DFT results

ordered K0.5Rb0.5MnF3 (Fm-3m) was studied in DFT (r2SCAN) (remark: not the ground state; doubtful: it includes the strain energy of another functional's geometry), where its enthalpy of mixing ΔH_mix from the Pm-3m end members RbMnF3 and KMnF3 equals 1.149 meV atom⁻¹.